{"formula": "substitutional F on the O site in amorphous Ga-Zn-O (Ga:Zn = 1:1)", "case": "at an O site originally bonded to Ga at 1.85 Å, Ga at 1.89 Å, Zn at 1.97 Å, Fermi level at the conduction band minimum, against ½F2 and ½O2", "xc": "DD-PBE0", "remark": "a learned potential made the glass; not checked against measurements; one site in one model; includes a lasting rearrangement of the glass", "formation energy at charge -1 [eV]": -0.35}
{"formula": "alpha-Al2O3", "sg": "R-3c, No. 167", "case": "(Ga_Al–Cu_i) defect complex, charge 0, spin 1/2, about C3 symmetry, nucleus: Al with 6 O at 1.87 to 1.95 Å and 1 Cu at 2.28 Å, 4.37 Å from the atom with the most spin", "xc": "PBEsol on HSE06 geometries", "remark": "this charge is never the stable one; the isotropic part lacks core polarization", "²⁷Al isotropic hyperfine coupling constant [MHz]": 3.82, "²⁷Al anisotropic hyperfine constant b (A∥ = a + 2b) [MHz]": 0.80}
{"formula": "amorphous indium gallium oxide with an atomic In:Ga ratio of 1:2", "case": "O atom (bonded to 1 In and 2 Ga at 1.83 to 2.12 Å) (the higher in coupling of 2 such), defect-free, quenched sample 8", "xc": "r²SCAN with semicore states", "remark": "such values missed their lab check; a learned potential made the glass", "¹⁷O C_Q [MHz]": 6.25}
{"formula": "amorphous gallium zinc oxide with an atomic Ga:Zn ratio of 2:1", "case": "O atom (bonded to 2 Ga and 2 Zn; to 1 Ga and 2 Zn without the defect; 2.59 Å from the defect) at interstitial H (charge -1; as a hydroxyl; nearest metals Ga at 2.4 Å, Ga at 2.4 Å, Ga at 2.7 Å, Zn at 2.8 Å and Ga at 3.1 Å)", "xc": "HSE06 on r²SCAN geometries", "remark": "such values missed their lab check; a learned potential made the glass; metals trap two of the electrons; includes a lasting rearrangement of the glass", "¹⁷O C_Q [MHz]": -3.00}
{"formula": "regular O atom (as a self-trapping site) near the interface of amorphous HfO2 on amorphous SiO2", "case": "4.6 Å into the amorphous HfO2 from interface 2, at a site bonded to 2 Hf, Fermi level at the VBM of amorphous HfO2", "xc": "HISS", "remark": "one site in one model; the defect moves or rebonds away from this site; not converged with the cell's size; not checked against measurements", "relative formation energy at q = +3, referenced to the neutral site as built [eV]": -3.94, "relative formation energy at q = +2, referenced to the neutral site as built [eV]": -2.59}
{"formula": "a bilayer of GaSe-type Ga2SSe (S-Ga-Ga-Se from the bottom) on GaS in AbbA BaaB stacking", "case": "sites lettered from the bottom, anions in capitals, strained to a common lattice", "xc": "rev-vdW-DF2", "remark": "not checked against measurements; sensitive to the choice of valence shells", "d_int (distance between the layers' facing atomic planes) [Å]": 3.148}
{"formula": "dissociation of adsorbed H2 into 2 adsorbed H atoms on Rh(211) at an EtCp coverage of 2.2 nm⁻²", "case": "1.78 nm² cell", "xc": "rev-vdW-DF2", "remark": "this method missed its lab check on clean surfaces' barriers; it may split as it lands; the layer rearranges into a higher form than its reference, and a lower one may exist; the search may have missed a lower arrangement of the layer", "E_TS − E_IS, with the adsorbed reactant as initial state [eV]": 0.06}
{"formula": "rearranged form of fluorinated monoclinic HfO2(-111), with F, then modified (O replaced by 2 F: 4.6 per nm²)", "case": "recoil ejection of HfF4 from the surface, kick along the outward normal to the group HfF4 as a whole with ligands that it shared with its neighbours, which has 2 Hf-F and 2 F-Hf bonds to the surface and whose Hf lies 1.26 Å below the highest atom, 1.31 nm² cell at 0 K, one trajectory after a recoil of 4.253 eV", "xc": "r²SCAN molecular dynamics", "remark": "may be off, as the trajectory didn't conserve energy well", "increase in potential energy at t = 467.03 fs [eV]": 3.23, "increase in potential energy at t = 578.03 fs [eV]": 3.35, "increase in potential energy at t = 695.02 fs [eV]": 3.45}
{"formula": "reaction Ru(dmpd)2* → Ru(CH3C(CH2)CHC(CH2)CH2)(dmpd)* + H* on Ru(10-15) precovered with 1.2 dmpd per nm²", "case": "1.69 nm² cell, dmpd: 2,4-dimethylpentadienyl", "xc": "r²SCAN+rVV10//rev-vdW-DF2", "remark": "the same calculation in rev-vdW-DF2 missed its lab check on clean surfaces' barriers; an adsorbed state may be short-lived", "E_TS − E_IS, with the adsorbed reactant as initial state [eV]": 0.27}
{"formula": "hydroxylated α-cristobalite SiO2(101) (single silanols, 4.9 OH/nm²)", "case": "reaction O-WF5* + glycol → O-WF4(OCH2CH2OH)* + HF (co-reactant's ligand exchange; following O-H* + WF6 → O-WF5* + HF; the grafted W is bonded to one O of the surface), 1.63 nm² cell", "xc": "transition-state theory on rev-vdW-DF2//r²SCAN+rVV10", "remark": "r2SCAN+rVV10 missed its lab check on barriers", "common logarithm of the reaction rate in s⁻¹ per open site under 1 Torr of reactant gas at 200 °C": 0.3, "common logarithm of the reaction rate in s⁻¹ per open site under 1 Torr of reactant gas at 300 °C": -0.2, "common logarithm of the reaction rate in s⁻¹ per open site under 1 Torr of reactant gas at 400 °C": -0.5, "log10(k/s⁻¹) from the adsorbed state at 100 °C": 0.7, "log10(k/s⁻¹) from the adsorbed state at 200 °C": 2.7, "log10(k/s⁻¹) from the adsorbed state at 300 °C": 4.0}
{"formula": "MFM capacitor at 0 V (ferroelectric: tetragonal P4mm BaTiO3 (001), both electrodes: Pt (001))", "case": "17 cation planes thick, ending in TiO2, fcc Pt strained to fit the film, abrupt single-domain model, with Nb in place of all the outermost cations at its top interface, polarized toward the top interface, planes counted from the interface that the polarization points away from", "xc": "r²SCAN+rVV10", "remark": "not checked against measurements", "out-of-plane polar offset Δz(cation–anion) at cation plane 7 [Å]": 0.15, "out-of-plane polar offset Δz(cation–anion) at cation plane 8 [Å]": 0.14, "out-of-plane polar offset Δz(cation–anion) at cation plane 9 [Å]": 0.15, "out-of-plane polar offset Δz(cation–anion) at cation plane 10 [Å]": 0.14, "out-of-plane polar offset Δz(cation–anion) at cation plane 11 [Å]": 0.15, "out-of-plane polar offset Δz(cation–anion) at cation plane 12 [Å]": 0.14}
{"formula": "bare MgO(100) surface", "case": "surface Mg atom (bonded to 5 O, and to Cl of the adsorbate; level with the adsorbate-free surface's top heavy atom) beside the adsorbed product of the step Si2Cl6 → SiCl3* + SiCl3* (SiCl3 = trichlorosilyl), coverage 0.71 per nm²", "xc": "r²SCAN+rVV10", "remark": "the product may have lower forms", "shortest Mg–O bond length [Å]": 1.98, "maximum bond distance r_max(Mg–O) [Å]": 2.26, "magnesium–chlorine bond distance to the adsorbate [Å]": 2.68}
{"formula": "the reaction CH3CH(CH3)NCHCH3* → CH3CH(CH3)NCCH3* + H* on Al-terminated NiAl(100)", "xc": "harmonic transition-state theory on optB88-vdW//rev-vdW-DF2", "remark": "the same calculation in rev-vdW-DF2 missed its lab check on barriers", "base-10 logarithm of the forward reaction rate constant in s⁻¹ at 200 °C": 9.3, "base-10 logarithm of the forward reaction rate constant in s⁻¹ at 300 °C": 10.0, "base-10 logarithm of the forward reaction rate constant in s⁻¹ at 400 °C": 10.5, "300 °C reverse rate constant per site at unit coverages, log10(k/s⁻¹)": 6.9, "log10 of the reaction probability per incident gas molecule at 300 °C": 0.0}
{"formula": "h-BN", "sg": "P63/mmc", "case": "B on N's site next to Mg on B's site, at the measured lattice, charge 0, spin 1/2, about C1 symmetry, nucleus: N with 3 B at 1.45 to 1.47 Å, 2.52 Å from the atom with the most spin", "xc": "r²SCAN on HSE06 geometries", "remark": "in a test radical the isotropic part was over 25% off the all-electron value", "isotropic ¹⁴N hfcc [MHz]": 0.76, "nitrogen-14 anisotropic hyperfine parameter (A∥ − a)/2 [MHz]": 1.18}
{"formula": "the gas-phase protolysis WBr3F2 + HF → WBr2F3 + HBr", "xc": "ωB97M-V//ωB97X-D3(BJ)", "remark": "this method missed its lab check on activation energies; the saddle lies below the separated products; strong spin-orbit coupling is left out", "activation enthalpy at 298 K relative to the separated reactants on the doublet surface [kJ mol⁻¹]": -21.6}
{"formula": "Cl_O in a-InGaZnO4 (cooling rate 3 K/ps)", "xc": "DD-PBE0", "remark": "a learned potential made the glass; not checked against measurements; a lower hop is often missed; one hop doesn't show how mobile it is; the sites that gave a value needn't be typical", "standard deviation across sites of the lowest single-hop activation energy of Cl, charge +1 [eV]": 0.83}